First-principles data

When a (001) slab of NbV2Ga2 intermetallic in #12 (4.8 Å film) is calculated with vdW-DF-C09, the work function is 3.04 eV.
We ran PET-OMAD-S+D3(BJ) (machine-learned potential) on the (010) surface of α-Rb2Te in Pnma (11.0 Å film) and found that its surface energy is 0.40 J/m2.
We ran r2SCAN on YPtPdIn intermetallic in #216 and found that its density of states within about 0.2 eV of the Fermi level is 0.452 states/eV per atom and its mean Fermi velocity is 7.478 10⁵ m/s.
We ran PBEsol on a Rh substitutional on Cu (Rh_Cu) in strontium copper oxide (SrCu2O2) in #141 (1 in 12) (remark: doubtful: it relaxed to a cell whose proportions differ from the given one's by over 8%) and found that its net spin moment of the cell is 1.333 μB and its largest spin moment on one atom is 0.583 μB.